## Al3In3P2Sb4 (space group P3m1, No. 156), under 3 GPa pressure
PET-OMAD-S (machine-learned potential) results
remark: without LO-TO splitting
top zone-centre optical mode: 429 cm⁻¹

## LaCu2SnGe (lanthanum copper tin germanide) (space group I4mm, No. 107)
DFT (PBEsol) results
remark: without LO-TO splitting
top zone-centre optical mode: 218 cm⁻¹